cubic aluminum phosphide (110) with a cubic LaPd3(100) overlayer
functional: r²SCAN+rVV10
remark: this method failed a lab check: work of separation
interface separation energy: 2.53 J/m2

cubic SiC2N4(111) with a monoclinic ditellurium pentoxide (10-1) overlayer
functional: r²SCAN+rVV10
interface separation energy: 0.81 J/m2
minimum distance across the interface d_min: 1.65 angstrom
dipole potential step across the interface: 0.00 eV

cubic indium antimonide (100) with a tetragonal zirconium trialuminide (001) overlayer
functional: r²SCAN+rVV10
remark: this method failed a lab check: work of separation
interface separation energy: 1.90 J/m2

orthorhombic perovskite SRO(100) with a CsCl-type TiTc(110) overlayer
functional: r²SCAN+rVV10
interface separation energy: 3.55 J/m2
minimum distance across the interface d_min: 1.93 angstrom
work function difference (TiTc minus SrRuO3): -0.42 eV

orthorhombic Ta3I7(001) with a cubic indium antimonide (100) overlayer
functional: r²SCAN+rVV10
interface separation energy: 0.20 J/m2
minimum distance across the interface d_min: 3.00 angstrom
dipole potential step across the interface: -0.08 eV

silver(111)/O-terminated PdCoO2(0001) (delafossite type) stack
functional: r²SCAN+rVV10
work of interfacial separation per unit area: 2.53 J/m2
W_adh (upper limit 2 × metal surface energy): 2.48 J/m2
θ_c: 0 degrees
interfacial distance: 2.09 angstrom

indium monoselenide (0001) (P63/mmc) with a cubic cesium hexachloroplatinate (111) overlayer
functional: r²SCAN+rVV10
interface separation energy: 0.20 J/m2
minimum distance across the interface d_min: 3.55 angstrom
dipole potential step across the interface: -0.29 eV

tetragonal copper aluminum disulfide (110) with a pyrochlore lutetium stannate (110) overlayer
functional: r²SCAN+rVV10
interface separation energy: 1.24 J/m2
minimum distance across the interface d_min: 1.72 angstrom
dipole potential step across the interface: -1.27 eV

K(110) on MoSi2(110) (molybdenum disilicide structure)
functional: r²SCAN+rVV10
work of interfacial separation per unit area: 0.84 J/m2
W_adh (upper limit 2 × metal surface energy): 0.26 J/m2
θ_c: 0 degrees
interfacial distance: 2.91 angstrom

tetragonal NbRu(101) with a cubic ytterbium(110) overlayer
functional: r²SCAN+rVV10
interface separation energy: 2.57 J/m2
minimum distance across the interface d_min: 2.75 angstrom
work function difference (Yb minus NbRu): -1.65 eV

P-4m2 InGaSb2(100) [zincblende (110)] on P63/mmc MoSe2(0001)
functional: r²SCAN+rVV10
interface separation energy: 0.24 J/m2
minimum distance across the interface d_min: 3.39 angstrom
dipole potential step across the interface: -0.10 eV

cubic SiC2N4(100) with a cubic scandium antimonide (100) overlayer
functional: r²SCAN+rVV10
remark: this method failed a lab check: work of separation
interface separation energy: 0.14 J/m2

rhombohedral aluminum fluoride (01-12) with a tetragonal HgCdTe2(100) [zincblende (110)] overlayer
functional: r²SCAN+rVV10
interface separation energy: 0.39 J/m2
minimum distance across the interface d_min: 2.30 angstrom
dipole potential step across the interface: -1.28 eV

Ia-3 Gd2O3(110) on P-43m Cu3TaTe4(110)
functional: r²SCAN+rVV10
interface separation energy: 0.84 J/m2
minimum distance across the interface d_min: 1.91 angstrom
dipole potential step across the interface: -1.17 eV

cubic aluminum antimonide (110) with a hexagonal chromium aluminum carbide (10-10) overlayer
functional: r²SCAN+rVV10
remark: this method failed a lab check: work of separation
interface separation energy: 1.25 J/m2

R-3 ZnTiO3(10-14) on Ia-3 Y2O3(110)
functional: r²SCAN+rVV10
interface separation energy: 1.61 J/m2
minimum distance across the interface d_min: 1.90 angstrom
dipole potential step across the interface: 1.92 eV